* Cr3RhTe8 (space group R-3m): r2SCAN+rVV10 electron occupation of the 3d subshell per chromium atom 5.0, DOS-weighted average of E − EF over occupied Cr 3d states -1.83 eV, electron occupation of the 4d subshell per rhodium atom 8.3, DOS-weighted average of E − EF over occupied Rh 4d states -2.57 eV, electron occupation of the 5s subshell per tellurium atom 1.8, DOS-weighted average of E − EF over occupied Te 5s states -10.97 eV